DFT results

Crystal & Case & Functional & Remark & Zn 1s binding energy shift in the initial-state approximation, relative to the Zn mean in the pristine film [eV] & Zn 1s binding energy shift without final-state effects, relative to the same atom in the absence of the defect [eV] \\
\hline
amorphous InGaZnO4 (cooled at 270 K/ps) & Zn atom (bonded to 5 O; 2.32 Å from the defect) at interstitial H (charge -1; as H on metal; nearest metals Ga at 1.6 Å, Zn at 2.3 Å, Zn at 2.5 Å, In at 3.1 Å and Ga at 3.1 Å) & DFT (r2SCAN) & not checked against measurements; a learned potential made the glass; usually not the lowest form at this charge; without the cell's charged background, about 0.2 eV higher per unit of positive charge; with the core hole its sign may differ & -0.06 & -0.12 \\
amorphous Ga-Zn oxide (Ga:Zn = 1:5) & Zn atom (bonded to 4 O; 3.73 Å from the defect) at an O vacancy (charge +2; the missing O was bonded to 1 Ga and 3 Zn; nearest metals Zn at 2.3 Å, Zn at 2.4 Å, Ga at 2.7 Å, Zn at 2.7 Å and Zn at 3.2 Å) & DFT (r2SCAN) & not checked against measurements; a learned potential made the glass; without the cell's charged background, about 0.2 eV higher per unit of positive charge; with the core hole its sign may differ & 0.35 & 0.24 \\